DFT results

r2SCAN ΔSCF gives a Zn atom (neighbours O at 1.88, 1.89, 2.01 and 2.36 Å; nearest metal In at 3.13 Å) in amorphous InGaZnO4 (cooled at 3 K/ps) (defect-free, quenched sample 3) (remark: not checked against measurements; a learned potential made the glass) a ΔEB(Zn 2p) with respect to the pristine-film Zn average of 0.16 eV.